Simulation summary

## the reaction Co(CO)3(NO)(g) + Al(CH3)3(g) → CoAl(s) + HCN(g) + 4 CO(g) + 2 H2(g) + CH4(g)
r²SCAN+rVV10//rev-vdW-DF2 results
remark: this method missed its lab check, putting depositions too far uphill
ΔE_elec of reaction: 2.56 eV
ΔG_rxn (200 °C, each gas at 1 bar): -1.50 eV
ΔG_rxn (300 °C, each gas at 1 bar): -2.23 eV
ΔG_rxn (400 °C, each gas at 1 bar): -2.95 eV

## reaction CoH(PF3)4(g) + SiH3CH3(g) → CoSi(s) + 4 PF3(g) + 3/2 H2(g) + CH4(g)
rev-vdW-DF2 results
remark: this method missed its lab check, putting depositions too far uphill
ΔE_elec of reaction: 0.45 eV
ΔG_rxn (200 °C, each gas at 1 bar): -2.87 eV
ΔG_rxn (300 °C, each gas at 1 bar): -3.50 eV
ΔG_rxn (400 °C, each gas at 1 bar): -4.13 eV

## reaction Ru(C6H6)(chd)(g) → Ru(s) + 5/3 C6H6(g) + C2H4(g), chd: 1,3-cyclohexadiene
optB88-vdW//rev-vdW-DF2 results
remark: this method missed its lab check, putting depositions too far uphill
ΔE_elec of reaction: -0.95 eV
ΔG_rxn (200 °C, each gas at 1 bar): -2.31 eV
ΔG_rxn (300 °C, each gas at 1 bar): -2.57 eV
ΔG_rxn (400 °C, each gas at 1 bar): -2.83 eV

## MoO2Cl2(g) + 3 CH3CH2OH(g) → Mo(s) + 3 CH3CHO(g) + 2 HCl(g) + 2 H2O(g)
rev-vdW-DF2 results
remark: this method missed its lab check, putting depositions too far uphill
ΔE_elec of reaction: 3.15 eV
ΔG_rxn (200 °C, each gas at 1 bar): 0.64 eV
ΔG_rxn (300 °C, each gas at 1 bar): 0.21 eV
ΔG_rxn (400 °C, each gas at 1 bar): -0.23 eV

## reaction TiF4(g) + 5/2 [AlI3]2(g) + 7/2 H2(g) → TiAl(s) + 4 AlFI2(g) + 7 HI(g)
r²SCAN+rVV10//rev-vdW-DF2 results
remark: this method missed its lab check, putting depositions too far uphill
ΔE_elec of reaction: 9.45 eV
ΔG_rxn (200 °C, each gas at 1 bar): 5.96 eV
ΔG_rxn (300 °C, each gas at 1 bar): 5.30 eV
ΔG_rxn (400 °C, each gas at 1 bar): 4.66 eV

## reaction Sc(Me-amd)3(g) + 3/2 [AlI3]2(g) + 3 H2(g) → Al3Sc(s) + 3 CH3CHNCH3(g) + 3 HCN(g) + 9 HI(g), Me-amd: N,N'-dimethylacetamidinate
optB88-vdW//rev-vdW-DF2 results
remark: this method missed its lab check, putting depositions too far uphill
ΔE_elec of reaction: 18.49 eV
ΔG_rxn (200 °C, each gas at 1 bar): 10.74 eV
ΔG_rxn (300 °C, each gas at 1 bar): 9.34 eV
ΔG_rxn (400 °C, each gas at 1 bar): 7.96 eV

## reaction Ir(EtCp)(chd)(g) + 9/4 (CH3)3CNH2(g) → Ir(s) + 79/8 C2H4(g) + 9/4 HCN(g), chd: 1,3-cyclohexadiene
optB88-vdW//rev-vdW-DF2 results
remark: this method missed its lab check, putting depositions too far uphill
ΔE_elec of reaction: 9.79 eV
ΔG_rxn (200 °C, each gas at 1 bar): 1.71 eV
ΔG_rxn (300 °C, each gas at 1 bar): 0.22 eV
ΔG_rxn (400 °C, each gas at 1 bar): -1.25 eV

## reaction 12/7 Ni2Si(s) + NiCp2(g) → 1/7 Ni31Si12(s) + 15/2 C(s) + 5/2 CH4(g)
optB88-vdW//rev-vdW-DF2 results
remark: this method missed its lab check, putting depositions too far uphill
ΔE_elec of reaction: -5.83 eV
ΔG_rxn (200 °C, each gas at 1 bar): -6.50 eV
ΔG_rxn (300 °C, each gas at 1 bar): -6.63 eV
ΔG_rxn (400 °C, each gas at 1 bar): -6.75 eV

## reaction 5/2 RuSi(s) + [RuF5]2(g) → 9/2 Ru(s) + 5/2 SiF4(g)
rev-vdW-DF2 results
remark: this method missed its lab check, putting depositions too far uphill
ΔE_elec of reaction: -16.35 eV
ΔG_rxn (200 °C, each gas at 1 bar): -17.28 eV
ΔG_rxn (300 °C, each gas at 1 bar): -17.48 eV
ΔG_rxn (400 °C, each gas at 1 bar): -17.66 eV

## reaction 3 Rh(Me-amd)(CO)2(g) + 8 SiH3Cl(g) → Rh3Si4(s) + 3 CH3NCCH2(g) + 4 SiCl2(g) + 3 HCN(g) + 6 CO(g) + 33/2 H2(g), Me-amd: N,N'-dimethylacetamidinate
optB88-vdW//rev-vdW-DF2 results
remark: this method missed its lab check, putting depositions too far uphill
ΔE_elec of reaction: 13.87 eV
ΔG_rxn (200 °C, each gas at 1 bar): -1.85 eV
ΔG_rxn (300 °C, each gas at 1 bar): -4.64 eV
ΔG_rxn (400 °C, each gas at 1 bar): -7.45 eV

## rhodium deposition via RhH(CO)4(g) + 2 H2O2(g) → Rh(s) + 4 CO2(g) + 5/2 H2(g)
rev-vdW-DF2 results
remark: this method missed its lab check, putting depositions too far uphill
ΔE_elec of reaction: -7.67 eV
ΔG_rxn (200 °C, each gas at 1 bar): -9.61 eV
ΔG_rxn (300 °C, each gas at 1 bar): -9.94 eV
ΔG_rxn (400 °C, each gas at 1 bar): -10.27 eV

## reaction RuCp2(g) + [AlH(CH3)2]3(g) → RuAl(s) + 2 Al(CH3)3(g) + 2 CpH(g) + 1/2 H2(g)
RPBE//rev-vdW-DF2 results
remark: this method missed its lab check, putting depositions too far uphill
ΔE_elec of reaction: -0.37 eV
ΔG_rxn (200 °C, each gas at 1 bar): -2.33 eV
ΔG_rxn (300 °C, each gas at 1 bar): -2.73 eV
ΔG_rxn (400 °C, each gas at 1 bar): -3.12 eV

## reaction 7/2 NiSi(s) + SiH3N(CH3)2(g) → 7/4 Ni2Si(s) + 1/4 Si3N4(s) + 2 SiC(s) + 9/2 H2(g)
rev-vdW-DF2 results
remark: not checked against measurements
ΔE_elec of reaction: -1.51 eV
ΔG_rxn (200 °C, each gas at 1 bar): -3.78 eV
ΔG_rxn (300 °C, each gas at 1 bar): -4.11 eV
ΔG_rxn (400 °C, each gas at 1 bar): -4.44 eV

## the reaction Ni(acac)2(g) + 2 SiH3N(CH3)2(g) → NiSi2(s) + 2 CH3C(O)CHCCH2(g) + 2 CH3NCH2(g) + 3 H2(g) + 2 H2O(g), acac: acetylacetonate
RPBE//rev-vdW-DF2 results
remark: this method missed its lab check, putting depositions too far uphill
ΔE_elec of reaction: 4.08 eV
ΔG_rxn (200 °C, each gas at 1 bar): -0.74 eV
ΔG_rxn (300 °C, each gas at 1 bar): -1.63 eV
ΔG_rxn (400 °C, each gas at 1 bar): -2.52 eV

## reaction 5 Ni(tmeda)Cl2(g) + 3 AlI3(g) → Ni5Al3(s) + 4 tmeda(g) + 2 C2H2(g) + 2 HCN(g) + 9/2 I2(g) + 10 HCl(g), tmeda: tetramethylethylenediamine
optB88-vdW//rev-vdW-DF2 results
remark: this method missed its lab check, putting depositions too far uphill
ΔE_elec of reaction: 17.60 eV
ΔG_rxn (200 °C, each gas at 1 bar): 5.11 eV
ΔG_rxn (300 °C, each gas at 1 bar): 2.90 eV
ΔG_rxn (400 °C, each gas at 1 bar): 0.70 eV

## reaction 34 TiAl(s) + Ti(C6H6)2(g) → 17 TiAl2(s) + 6 TiH2(s) + 12 TiC(s)
rev-vdW-DF2 results
remark: this method missed its lab check, putting depositions too far uphill
ΔE_elec of reaction: -26.85 eV
ΔG_rxn (200 °C, each gas at 1 bar): -25.67 eV
ΔG_rxn (300 °C, each gas at 1 bar): -25.19 eV
ΔG_rxn (400 °C, each gas at 1 bar): -24.73 eV

## overall reaction MoCl5(g) + (13/2) SiHCl3(g) = MoSi2(s) + (9/2) SiCl4(g) + (13/2) HCl(g)
RPBE//rev-vdW-DF2 results
remark: this method missed its lab check, putting depositions too far uphill
ΔE_elec of reaction: 0.63 eV
ΔG_rxn (200 °C, each gas at 1 bar): -1.09 eV
ΔG_rxn (300 °C, each gas at 1 bar): -1.42 eV
ΔG_rxn (400 °C, each gas at 1 bar): -1.75 eV

## reaction Ti(CH3)2Cp2(g) + 2 SiH4(g) → TiSi2(s) + 6 C2H4(g)
rev-vdW-DF2 results
remark: this method missed its lab check, putting depositions too far uphill
ΔE_elec of reaction: 0.59 eV
ΔG_rxn (200 °C, each gas at 1 bar): -1.46 eV
ΔG_rxn (300 °C, each gas at 1 bar): -1.96 eV
ΔG_rxn (400 °C, each gas at 1 bar): -2.45 eV

## the reaction WO2Cl2(g) + 12 SiHCl3(g) → WSi2(s) + 8 SiCl4(g) + 2 SiCl3OH(g) + 5 H2(g)
r²SCAN+rVV10//rev-vdW-DF2 results
remark: this method missed its lab check, putting depositions too far uphill
ΔE_elec of reaction: -3.91 eV
ΔG_rxn (200 °C, each gas at 1 bar): -4.02 eV
ΔG_rxn (300 °C, each gas at 1 bar): -4.04 eV
ΔG_rxn (400 °C, each gas at 1 bar): -4.07 eV

## reaction NiCp(NO)(g) + 3 H2(g) → Ni(s) + CpH(g) + NH3(g) + H2O(g)
rev-vdW-DF2 results
remark: this method missed its lab check, putting depositions too far uphill
ΔE_elec of reaction: -3.19 eV
ΔG_rxn (200 °C, each gas at 1 bar): -2.31 eV
ΔG_rxn (300 °C, each gas at 1 bar): -2.23 eV
ΔG_rxn (400 °C, each gas at 1 bar): -2.15 eV

## reaction Ni(tmeda)Cl2(g) + 11/3 AlH3(N(CH3)3)(g) → NiAl3(s) + 2/3 AlCl3(g) + tmeda(g) + 11/3 N(CH3)3(g) + 11/2 H2(g), tmeda: tetramethylethylenediamine
rev-vdW-DF2 results
remark: this method missed its lab check, putting depositions too far uphill
ΔE_elec of reaction: -2.95 eV
ΔG_rxn (200 °C, each gas at 1 bar): -7.00 eV
ΔG_rxn (300 °C, each gas at 1 bar): -7.77 eV
ΔG_rxn (400 °C, each gas at 1 bar): -8.55 eV

## the reaction Ru(Me-amd)2(CO)2(g) + 6 Al(CH3CH(CH2)CH3)3(g) → RuAl6(s) + 6 CH3CH(CH3)CH3(g) + 25/2 CH3C(CH2)CH3(g) + 2 CH3CHNCH3(g) + 2 CO(g) + 2 NH3(g), Me-amd: N,N'-dimethylacetamidinate
rev-vdW-DF2 results
remark: this method missed its lab check, putting depositions too far uphill
ΔE_elec of reaction: 2.76 eV
ΔG_rxn (200 °C, each gas at 1 bar): -10.85 eV
ΔG_rxn (300 °C, each gas at 1 bar): -13.49 eV
ΔG_rxn (400 °C, each gas at 1 bar): -16.09 eV

## reaction 2 Rh(CH2CHCH2)(CO)2(g) + 5 Al(CH3)3(g) → Rh2Al5(s) + 21/2 C2H2(g) + 4 CO(g) + 17 H2(g)
r²SCAN+rVV10//rev-vdW-DF2 results
remark: this method missed its lab check, putting depositions too far uphill
ΔE_elec of reaction: 30.23 eV
ΔG_rxn (200 °C, each gas at 1 bar): 12.73 eV
ΔG_rxn (300 °C, each gas at 1 bar): 9.84 eV
ΔG_rxn (400 °C, each gas at 1 bar): 6.91 eV

## net deposition reaction Rh(CH2CHCH2)3 (g) + 3 AlH(CH3)2 (g) -> RhAl (s) + 2 Al(CH3)3 (g) + 3 CH3CHCH2 (g)
r²SCAN+rVV10//rev-vdW-DF2 results
remark: this method missed its lab check, putting depositions too far uphill
ΔE_elec of reaction: -5.81 eV
ΔG_rxn (200 °C, each gas at 1 bar): -6.34 eV
ΔG_rxn (300 °C, each gas at 1 bar): -6.51 eV
ΔG_rxn (400 °C, each gas at 1 bar): -6.66 eV